Simulation summary

We ran scalar-relativistic MP2 on a single gas-phase pair of neutral He and Ag atoms (lowest-lying state found, measured from the free-atom dissociation limit) (remark: not checked against measurements) and found that its interaction energy (0.07 Å apart) is 10980.4 eV, its interaction energy (0.1 Å apart) is 6374.4 eV, its interaction energy (0.125 Å apart) is 4395.7 eV, its interaction energy (0.15 Å apart) is 3188.6 eV, its interaction energy (0.2 Å apart) is 1880.6 eV and its interaction energy (0.25 Å apart) is 1222.6 eV.
When cleavage along a (0001) plane decorated with N interstitials in Co [P6_3/mmc] (4.78 N atoms/nm² (1 per 4 primitive surface cells), charge-neutral supercell, cleaved between atomic layers 1.98 Å apart) is calculated with PBEsol (remark: not checked against measurements), the change in the relaxed work of separation per N atom (its segregation energy from the crystal to the new surface, negative if it embrittles) is -0.98 eV, the relative change in the relaxed work of separation (from the pure crystal's) is -14.9 % and the relaxed work of separation (both faces together) is 4.31 J/m².